Calculated properties

[ωB97M-V/C-PCM//B3LYP-D4] water-induced splitting of the Si–N linkage of Si(NH2)2F-NHSiH3 (a molecular model of silicon nitride) in aqueous media, no further explicit waters, etchant at 1 mol/L, associative path (remark: this method missed its lab check; the change with temperature is unreliable; probably overstates the barrier, as another protonated group would leave first; ωB97M-V's Si-N barriers are far below those from measured etch rates): log10 of the Eyring rate per bond in s⁻¹ (80 °C, in pure water) = -5.4, log10 of the Eyring rate per bond in s⁻¹ (160 °C, in pure water) = -2.0
[r2SCAN+rVV10] polar orthorhombic (Pca21) ZrO2 with Ta on 3.12% of the cation sites and N on 1.56% of the anion sites, stress-free, one quasi-random Zr31TaO63N cell: volume per cation site = 33.83 Å³, mean polar displacement of the anions from their fluorite sites = 0.287 Å
[r2SCAN+rVV10] single In atom on freestanding pristine monolayer 1H-MoS2, relaxed adsorption geometry: Bader charge of In = 0.74 e, shortest In-S distance = 2.87 Å
[r2SCAN+rVV10] SiH4 adsorbate on the clean (100) surface of nickel, coverage 1.04 per nm², reacted: split into SiH (on Ni) and 3 × H (on Ni), 3 Si-H bonds opened: shortest bond from adsorbate Si to surface Ni = 2.19 Å, shortest bond from adsorbate H to surface Ni = 1.76 Å
[r2SCAN+rVV10] Al(NMe2)3 adsorbed on amorphous HfO2 with 6.7 OH per nm², coverage 0.84 per nm², intact (remark: not checked against measurements; one small patch, and a learned potential made the glass; counts from the monomer, though the vapour can be largely dimers; at best metastable, as a reacted form is lower in r2SCAN+rVV10): adsorption energy (negative if bound) = -2.54 eV
[r2SCAN+rVV10] bare Cu(111), reaction Hf(OtBu)4 → Hf(OtBu)3* + OtBu* (Hf(OtBu)4 = tetrakis(tert-butoxo)hafnium) at a full inhibitor layer of acetylacetone (enol) (bound by Hacac → C5H7O2* + ½ H2; 2.7 per nm²), less one molecule per cell,, 1.48 nm² cell (remark: not checked against measurements; an unconfirmed saddle; the inhibitors move aside, over an unknown barrier): transition-state energy (relative to the separated reactants) = -0.23 eV, activation barrier (from the adsorbed state) = 0.83 eV, shift of the transition-state energy by the inhibitor (inhibited less uninhibited surface, each at its best site) = 0.80 eV
[DFT-r2SCAN] InN (space group P63mc), slip by 1/3[1-100] on (0001), in the glide set, with 10×10²⁰ free electrons per cm³: slip vector length = 2.048 Å
[r2SCAN+rVV10] zincblende Al0.67Sc0.33N doped with O on 12.5% of anion sites and compensated by vacancies on 4.17% of cation sites, zero external stress, random alloy modelled by one Al30Sc16N42O6 SQS (remark: not checked against measurements): energy relative to the wurtzite phase = 105.9 meV per formula unit